Calculated properties

## Ac2La4O8IBr (I4/mmm)
DFT (PBEsol) results
cell volume per atom: 20.5 A^3/atom

## Y3Cu2In3 (No. 157)
r2SCAN meta-GGA results
lattice parameter a: 7.464 Å
cell length c: 3.798 Å